{"formula": "AgPt2Y", "sg": "#139", "xc": "r2SCAN+SOC", "mean atomic volume [Å³/atom]": 18}
{"formula": "Hg6Se5S", "sg": "C2", "xc": "r2SCAN+D3(BJ)", "electron effective mass [mₑ]": 0.61}
{"formula": "Ru5Nb", "sg": "#189", "xc": "PET-OMAD-S (machine-learned potential)", "Voigt–Reuss–Hill shear modulus [GPa]": 130.6, "Young's modulus (Voigt–Reuss–Hill average) [GPa]": 339.9, "C11 [GPa]": 452.0, "C12 [GPa]": 196.4, "C13 [GPa]": 188.9, "C33 [GPa]": 518.2}
{"formula": "ordered Sr0.25Ca0.75Ge", "sg": "#8", "case": "-1% uniaxial strain along [100]", "xc": "PET-OMAD-S (machine-learned potential)", "lowest optical phonon frequency at Γ (imaginary shown as negative) [cm^-1]": 82.77}
{"formula": "ordered MgSi0.75Ge0.25N2", "sg": "#1", "xc": "r²SCAN", "average ε∞": 4.207, "polarization-averaged long-wavelength refractive index": 2.051}
{"formula": "BaSrSc4In2Ga2", "sg": "Amm2", "xc": "PBEsol", "calculated E_gap [eV]": 0.0}
{"formula": "CuIr2Ag", "sg": "#123", "xc": "r²SCAN", "D_calc [g/cm^3]": 16.04, "⟨dNN⟩ [Å]": 2.640, "cell parameter a [Å]": 2.659, "c-axis lattice parameter [Å]": 8.138, "mean bond length between the Ag site and its 12 nearest neighbours [Å]": 2.828}
{"formula": "NiIrBa2O6", "sg": "#225", "xc": "LDA", "average DOS within approximately ±0.2 eV of the Fermi level [states/eV per atom]": 0.649, "spin polarization ratio near the Fermi energy [%]": 16.48, "largest on-site spin moment [μ_B]": 1.551}